Simulation summary

- CaRuB [P4/nmm]: DFT-LDA D(E) averaged from about 0.2 eV below to about 0.2 eV above E_F 0.555 states/eV per atom
- (100) ScRu2Ga2 surface [P4/mbm], 3.5 Å film: r2SCAN meta-GGA D(E) averaged from about 0.2 eV below to about 0.2 eV above E_F 0.551 states/eV per atom
- W2TiSiC4 [P3m1]: DFT (PBEsol) D(E) averaged from about 0.2 eV below to about 0.2 eV above E_F 0.461 states/eV per atom, shear modulus (VRH average) 61.20 GPa, VRH Young's modulus 167.9 GPa, C11 306.1 GPa, C12 168.6 GPa, C13 169.2 GPa
- Ir2Rh [Immm]: r2SCAN+SOC D(E) averaged from about 0.2 eV below to about 0.2 eV above E_F 0.937 states/eV per atom, mean Fermi velocity ⟨v_F⟩ 5.277 10⁵ m/s